DFT results

Q: What does vdW-DF2 give for MeNH2 adsorbed on bare CoSi2(111), ending in a Si-Co-Si trilayer (coverage 0.91 per nm², intact)?
A: The shortest N-Si bond length between adsorbate and surface is 2.05 angstrom.

Task: estimate the B3LYP-D4/C-PCM result for the third intermediate in the aqueous cleavage of the Al-O bond of Al(OH)2(H2O)-OSi(OH)3 (a cluster model of a silicate of Al) by H3PO4 (3 further explicit waters, etchant at 1 mol/L, a path on which the metal first binds the new group; at this point: with the bond whole and a new group other than water on the metal).
Answer: Al–O distance to the leaving group 2.023 angstrom

Q: What does ωB97M-V//r2SCAN+rVV10 give for the reaction N-HfCl3* + NH3 → N-HfCl2(NH2)* + HCl (co-reactant's ligand exchange; following N-H* + HfCl4 → N-HfCl3* + HCl; the grafted Hf is bonded to one N and three NH2 of the surface) on β-phase Si3N4(0001) with surface group densities of 6.0 nm⁻² (NH2) and 6.0 nm⁻² (NH) (1.50 nm² cell) (remark: not checked against measurements)?
A: The binding energy before reaction (negative if bound) is -0.49 eV, the overall reaction energy, from separated reactants to separated products is 1.22 eV, the ΔE_rxn from the separated reactants to the adsorbed products, prior to desorption is 0.77 eV and the desorption energy of the gaseous product is 0.45 eV.

Task: estimate the PBE0-D3(BJ)//ωB97X-D3(BJ) result for the gas-phase ligand exchange Ni(CH2CHCH2)Cp + Si2H6 → NiHCp + CH2CHCH2SiH2SiH3 (remark: not checked against measurements).
Answer: heat of reaction ΔH at 298 K 93.0 kJ mol⁻¹

Task: estimate the HSE06 result for La,Al-codoped t-Hf0.5Zr0.5O2 (P42/nmc) with 3.12% La and 3.12% Al on the cation sublattice and 1.56% of O sites vacant for charge compensation (stress-free, one quasi-random Hf15Zr15LaAlO63 cell) (remark: the same calculation in r2SCAN+rVV10 missed its lab check; the tetragonal cell is distorted, and is tetragonal only on average; the cell is held, and may deform if free).
Answer: average low-frequency dielectric constant at constant strain 31.6, smallest principal static relative permittivity, strain-clamped 25.9, intermediate principal static dielectric constant (strain-clamped) 28.8 and largest principal static dielectric constant at fixed strain 40.0

Task: estimate the DLPNO-CCSD(T)/CBS//B3LYP-D4 plus ωB97M-V/SMD solvation result for the transformation of W(O)2(OH)(OW(O)2(OH)) into W(O)2(OH)(ONH2) and W(O)2(OH)2 by reaction with NH2OH under aqueous conditions (undissociated molecules at 1 mol/L in pure water, no explicit solvent) (remark: checked against only a few measurements).
Answer: reaction free energy at 25 °C -12.9 kJ mol⁻¹

Task: estimate the r2SCAN+rVV10 result for one H atom on free-standing monolayer h-BN with a four-atom hole (one N and its three neighbours) whose 6 rim atoms are replaced by O (at the transition state for passing through).
Answer: maximum guest harmonic frequency in the rigid-sheet approximation 465 cm⁻¹, 2nd highest harmonic vibrational frequency of the guest (sheet fixed) 443 cm⁻¹ and harmonic wavenumber of the guest with the sheet held still (3rd highest mode, negative if imaginary) -317 cm-1

Task: estimate the r²SCAN result for H interstitial in amorphous In-Ga-O (In:Ga = 3:1) (180-atom sample no. 6) (remark: a learned potential made the glass; not checked against measurements).
Answer: average energy across every O site relative to the most stable form found, +1 charge state 0.56 eV and σ(E) across all O sites at charge +1 0.36 eV

Q: What does transition-state theory on rev-vdW-DF2//r2SCAN+rVV10 give for the reaction Al(CH3)3(g) + H* → Al(CH3)2* + CH4(g) (exchange with a surface group; the molecule's C atom bonds to the surface group's H atom, and the rest of the molecule stays on the surface) at a surface P atom on In0.5Ga0.5P(001)-2×2:H (one H on each dimer, 1.28 nm² cell) (remark: not checked against measurements; one random arrangement of the alloy)?
A: The log10 of the rate in s⁻¹ per unoccupied site for gas-phase reactant at 1 Torr crossing the barrier at 400 °C is 1.8, the log10 of the rate in s⁻¹ per unoccupied site for gas-phase reactant at 1 Torr crossing the barrier at 550 °C is 1.7, the log10 of the rate in s⁻¹ per unoccupied site for gas-phase reactant at 1 Torr crossing the barrier at 700 °C is 1.6, the log10(k/s⁻¹) from the adsorbed state at 400 °C is 7.5, the log10(k/s⁻¹) from the adsorbed state at 550 °C is 8.6 and the log10(k/s⁻¹) from the adsorbed state at 700 °C is 9.3.

Q: What does r2SCAN-D4//ωB97X-D3(BJ) give for the gas-phase dissociative electron attachment e⁻ + GaMe2(AsH3) → GaMe(AsH3) + CH3⁻ (remark: not checked against measurements)?
A: The thermodynamic energy threshold E_thr at 0 K is 1.72 eV.

Task: estimate the r2SCAN+rVV10 result for polar orthorhombic (Pca21) Hf0.5Zr0.5O2 with Y on 6.25% of the cation sites, Sc on 6.25% of the cation sites and compensating vacancies on 3.12% of the O sites (stress-free, one quasi-random Hf14Zr14Y2Sc2O62 cell) (remark: not checked against measurements; the polar phase is strongly distorted).
Answer: average high-frequency dielectric constant ε_∞ 4.78

Q: What does harmonic transition-state theory on r2SCAN+rVV10//rev-vdW-DF2 give for the elementary step CH3OH* → CH2OH* + H* on F-covered Mo(110) with 7.1 preadsorbed F atoms per nm² (1.12 nm² cell) (remark: the same calculation in rev-vdW-DF2 missed its lab check on clean surfaces' barriers; the layer rearranges into a higher form than its reference, and a lower one may exist; the barrier may be too high, as the path starts above the reactants' lowest state)?
A: The log10 k_b (s⁻¹ per site, unit coverages) at 300 °C is 3.8.

Task: estimate the r2SCAN+rVV10 result for Ta on Zr's site beside an adatom of H in free-standing monolayer 1T-ZrS2 (remark: not checked against measurements).
Answer: pair binding energy (energy cost of separating the pair) for neutral defects 0.17 eV

Task: estimate the r²SCAN result for oxygen vacancy in TaN(001)/a-Al2O3/TaN(001) stack with oxygen content raised by 4.8 atoms per nm² (5.7 Å from the electrode's outer plane at interface 2, in the amorphous Al2O3, at a site bonded to 3 Al, 8.0×10¹³ per cm²) (remark: one site in one model; includes a wider rearrangement of the stack; not checked against measurements).
Answer: defect formation energy at the electrode Fermi level, referenced to O2 molecules 6.79 eV, ΔE(O at this site → O interstitial inside the metal electrode), negative if downhill 5.80 eV and energy to move O from this site to the nearer interface (negative if favorable) 3.56 eV

Task: estimate the r²SCAN result for wurtzite GaN with In on 8.33% of the cation sites ((0001) film at +3% biaxial strain, one quasi-random Ga44In4N48 cell) (remark: not checked against measurements).
Answer: unit-cell edge length a 3.311 angstrom and c-axis length 5.149 angstrom

Task: estimate the scalar-relativistic r2SCAN result for an isolated pair of neutral Li and Hf atoms (lowest electronic state found, classical scattering by the repulsive part of the potential, Li striking Hf at rest, by laboratory energy) (remark: not checked against measurements).
Answer: S_n(E = 104 eV) 15.9 eV Å², S_n(E = 312 eV) 25.2 eV Å², S_n(E = 1039 eV) 37.9 eV Å² and S_n(E = 3117 eV) 48.2 eV Å²

Q: What does scalar-relativistic LDA give for a neutral Be atom interacting with a neutral Ti atom in vacuum (lowest electronic state found, classical scattering by the repulsive part of the potential, by centre-of-mass energy) (remark: not checked against measurements)?
A: The diffusion cross-section Q⁽¹⁾ at E = 100 eV is 1.73 Å², the diffusion cross-section Q⁽¹⁾ at E = 300 eV is 0.890 Å², the diffusion cross-section Q⁽¹⁾ at E = 1000 eV is 0.357 Å² and the diffusion cross-section Q⁽¹⁾ at E = 3000 eV is 0.135 Å².

Q: What does r2SCAN-D4//ωB97X-D3(BJ) give for gaseous AlMe2(CH2Ph) (name: (benzyl)dimethylaluminium) (remark: not checked against measurements)?
A: The adiabatic electron affinity is 0.38 eV and the vertical electron detachment energy of the anion is 1.09 eV.

Task: estimate the ωB97M-V//ωB97X-D3(BJ) result for the gas-phase dissociative ionization e⁻ + Rh(hfac)(C2H4)2 → Rh(C2H4)2⁺ + hfac + 2 e⁻ (hfac: hexafluoroacetylacetonato) (remark: not checked against measurements; a ground state's spin is unsure).
Answer: thermodynamic energy threshold E_thr at 0 K 10.96 eV

Task: estimate the transition-state theory on rev-vdW-DF2//r2SCAN+rVV10 result for the reaction C4H9S* → C4H9* + S* at a full inhibitor layer of butanethiol (bound by BuSH → C4H9S* + ½ H2; 6.1 per nm²) on bare Co(0001) (1.47 nm² cell) (remark: r2SCAN+rVV10 missed its lab check on layers' densities and losses; other bonds change too; the product can fall back, so it assumes a further step that takes 1 s; the products may lie far above their lowest places).
Answer: log10 of the site-normalised net rate (s⁻¹) at 150 °C, parallel reactions not considered -10.4, log10 of the site-normalised net rate (s⁻¹) at 250 °C, parallel reactions not considered -8.4, log10 of the site-normalised net rate (s⁻¹) at 350 °C, parallel reactions not considered -7.1 and log10 of the site-normalised net rate (s⁻¹) at 450 °C, parallel reactions not considered -6.1

Task: estimate the r2SCAN molecular dynamics result for one impact of a neutral 6.8 eV Xe atom on pristine platinum (111) surface (incident at 45° from the normal, on a line that passes 0.70 Å from Pt at the top and 1.57 Å from Pt at the top, slab at 0 K, depths below the host's highest atom, negative above it) (remark: one trajectory, not a mean).
Answer: lattice kinetic energy of the slab at time 359.6 fs 1.79 eV

Q: What does B3LYP-D4/C-PCM with no outer waters give for [GeF4(OH)2]²⁻ dissolved in water (octahedral, singlet)?
A: The minimum germanium-to-fluorine bond distance is 1.854 angstrom, the largest germanium–fluorine bond distance is 1.871 angstrom and the Ge–OH distance is 1.872 angstrom.

Q: What does transition-state theory on ωB97M-V//PBE0-D3(BJ) give for the gas-phase reaction ZrMe4 + H2O → ZrMe3(OH) + CH4 (remark: not checked against measurements; the reactants first form a complex; the barrier from the reactants' complex may be much higher)?
A: The base-10 logarithm of the per-molecule reaction rate in s⁻¹ at 200 °C and p(co-reactant) = 100 Pa is 4.1, the base-10 logarithm of the per-molecule reaction rate in s⁻¹ at 300 °C and p(co-reactant) = 100 Pa is 3.9 and the base-10 logarithm of the per-molecule reaction rate in s⁻¹ at 400 °C and p(co-reactant) = 100 Pa is 3.8.

Q: What does ωB97M-V/C-PCM//B3LYP-D4 give for the GeH2(SiH3)-SiH3 + HO2⁻ reaction in aqueous solution (Ge–Si bond oxidation, SiGe cluster model) (no further explicit waters, etchant at 1 mol/L, multistep oxidation) (remark: this method missed its lab check; with so few waters the separated reactants lie too high, so the etchant seems too reactive)?
A: The Gibbs free energy of the reactant complex relative to the separated reactants at 25 °C is 29.6 kJ mol⁻¹, the Gibbs free energy change at 25 °C from the separated reactants to transition state 1 (Si-O bond-forming step) is 25.1 kJ mol⁻¹, the G_rel (intermediate, scissile bond intact, 25 °C, zero at separated reactants) is -49.9 kJ mol⁻¹, the Gibbs energy of the second transition state relative to the separated reactants (Ge-O forms, Ge-Si breaks and O-O breaks, 25 °C) is -17.0 kJ/mol and the product-complex free energy at 25 °C, referenced to the free reactants is -444.9 kJ mol⁻¹.

Q: What does LAK on r2SCAN geometries give for a Zn atom (with a share of the trapped electrons; neighbours O at 1.99 and 2.01 Å; nearest metal Ga at 2.41 Å; 2.21 Å from the defect) at an O vacancy holding one H (charge -1; as H on metal; the missing O was bonded to 2 Ga and 2 Zn; nearest metals Zn at 1.9 Å, Ga at 2.1 Å, Ga at 2.1 Å, Zn at 2.2 Å and Zn at 3.2 Å) in amorphous GaZnO_x (Ga/Zn = 1/1) (remark: such values missed their lab check; a learned potential made the glass; metals trap two of the electrons, and in HSE06 such forms are almost never as stable as charge +1)?
A: The zinc-67 quadrupolar coupling C_Q is 46.7 MHz and the asymmetry η_Q of the quadrupole coupling tensor is 0.46.

Q: What does RPBE give for a coherent epitaxial Cu film on Ag(110) (remark: the same calculation in r2SCAN+rVV10 missed its lab check on wetting; two layers have merged into one denser, buckled layer)?
A: The per-atom energy of added monolayer 2 with the unstrained bulk metal as zero is 0.28 eV and the per-atom energy of added monolayer 3 with the unstrained bulk metal as zero is -0.01 eV.

Task: estimate the PBEsol ΔSCF on r2SCAN+rVV10 geometries result for a C atom (bonded to 3 H and C; one of 6 alike) of intact adsorbed Al(OiPr)3 on hydroxylated α-cristobalite SiO2(101) (single silanols, 4.9 OH/nm²) (coverage 0.61 per nm²) (remark: not checked against measurements).
Answer: core-level C 1s binding-energy shift (relative to C bonded to 3 H and C in gaseous Al(OiPr)3) -0.52 eV

Q: What does rev-vdW-DF2 give for SiH2Cl2* dissociation to SiH2Cl* + Cl* over Si-terminated HfSi(210) (lattice constants b < c < a) (remark: it probably has a faster way to split)?
A: The d_TS(Cl-Si), breaking bond is 2.64 angstrom, the rigid-slab imaginary frequency at the first-order saddle point, given as a positive number is 139 cm⁻¹, the total net Bader charge of the adsorbed species in the TS geometry is -0.96 e and the zero-point energy correction to the forward activation energy is -0.02 eV.

Q: What does harmonic transition-state theory on RPBE//rev-vdW-DF2 give for the elementary step Al(CH3)3* + RhCl(CO)2* → Al(CH3)3Cl* + Rh(CO)2* on Al/Rh-terminated RhAl(110) (remark: a pose with a barely broken bond is lower)?
A: The log10 k_b (s⁻¹ per site, unit coverages) at 300 °C is 7.7.

Task: estimate the harmonic transition-state theory on r2SCAN+rVV10//rev-vdW-DF2 result for the formation of adsorbed carbon and boron atoms from BC adsorbed on Rh(211) (remark: the same calculation in rev-vdW-DF2 missed its lab check on barriers; the slab's lower magnetic state isn't used).
Answer: lg(k_fwd/s⁻¹) at 200 °C 7.2, lg(k_fwd/s⁻¹) at 300 °C 8.2, lg(k_fwd/s⁻¹) at 400 °C 8.9 and log10 k_b (s⁻¹ per site, unit coverages) at 300 °C 0.1

Q: What does scalar-relativistic ωB97M-V give for a neutral S atom interacting with a neutral Tc atom in vacuum (lowest electronic state found, relative to the separate atoms) (remark: not checked against measurements)?
A: The two-body interaction energy at 0.6 Å separation is 728.4 eV, the two-body interaction energy at 0.7 Å separation is 444.9 eV, the two-body interaction energy at 0.8 Å separation is 277.9 eV, the two-body interaction energy at 0.9 Å separation is 172.1 eV, the two-body interaction energy at 1 Å separation is 105.2 eV and the two-body interaction energy at 1.1 Å separation is 64.67 eV.

Q: What does ωB97M(2)//PBE0-D3(BJ) give for the gas-phase reaction Al(NMe2)2(OH) → Al(NMe2)(OH) + NMe2 (remark: not checked against measurements)?
A: The bond dissociation enthalpy at 298 K is 380.5 kJ mol⁻¹.